compound	space group	system	functional	remark	surface energy σ [J m-2]	observed
UOSe	P4/nmm	(100) surface, 5.7 Å film	PET-OMat-S (machine-learned potential)	-	0.92	-
(0 1 0) Ba2CaUO6 surface	P21/c	6.1 Å thick	HSE06	-	1.02	-
Pd6AuIn8	R-3	(11-20) surface, 7.8 Å film	PET-OMat-S (machine-learned potential)	-	0.90	-
Zr4Co	Ibam	(010) surface, 12.6 Å film	GAM	doubtful: it includes the strain energy of another functional's geometry	2.05	-
(1 0 0) MnPdP surface	P4/nmm	9.1 Å thick	PET-OMat-S (machine-learned potential)	-	1.33	-
(1 0 0) CsHO surface	Pnma	11.0 Å thick	r2SCAN	-	0.25	-
(1 0 0) matlockite-type TbOCl surface	-	3.9 Å thick	MACE-MPA-0 (machine-learned potential)	-	0.36	-
(11-20) ScSb surface	P63/mmc	4.1 Å thick	r2SCAN	-	0.77	-
(11-20) Hf2AlC MAX phase surface	P63/mmc	8.1 Å thick	vdW-DF3-opt2	doubtful: it includes the strain energy of another functional's geometry	2.55	-
Sc2Te3	Fddd	(100) surface, 8.1 Å film	mBEEF	doubtful: it includes the strain energy of another functional's geometry	0.62	-
Ti3Te4	C2/m	(110) surface, 7.1 Å film	r2SCAN	-	0.68	-
(0 1 0) HfAs surface	Cmcm	9.7 Å thick	HSE06	doubtful: it includes the strain energy of another functional's geometry	1.20	-
(0 1 0) Nb2WTiO8 surface	Cmmm	6.9 Å thick	HSE06	doubtful: it includes the strain energy of another functional's geometry	1.03	-
(10-10) La3Ir2PtSn3 surface	P-62m	6.5 Å thick	r2SCAN	-	1.10	-
(0 0 1) B1 ThC surface	-	7.9 Å thick	PET-OMat-S (machine-learned potential)	-	0.81	-
(0 1 0) CsSnFBr2 surface	P21/m	8.7 Å thick	PET-MAD-S 1.6 (machine-learned potential)	-	0.16	-
IrCo6Ni5	Immm	(001) surface, 10.4 Å film	LDA	doubtful: it includes the strain energy of another functional's geometry	3.45	-
(0 0 1) Sc2Ge surface	P4/nmm	7.4 Å thick	PET-MAD-S 1.6 (machine-learned potential)	-	1.06	-
(1 1 0) Cs2Sb surface	Pnma	8.8 Å thick	r2SCAN	-	0.27	-
(1 0 1) Sc3Ru2Ga surface	P4/mmm	12.2 Å thick	N12	doubtful: it includes the strain energy of another functional's geometry	2.14	-
Ba3Pt7Ga2	C2/m	(100) surface, 13.8 Å film	MACE-MPA-0 (machine-learned potential)	-	0.90	-
(1 1 0) Cs2KNiF6 surface	Fm-3m	6.3 Å thick	r2SCAN	doubtful: the reference from which the result counts may be unsound	0.23	-
HfV2P	Cmcm	(110) surface, 12.6 Å film	HSE06	doubtful: it includes the strain energy of another functional's geometry	2.79	-
(10-11) Al surface	R-3m	12.2 Å thick	r2SCAN	-	0.89	Al (Fm-3m): mean surface energy = 1.08 J/m² (at the melting point)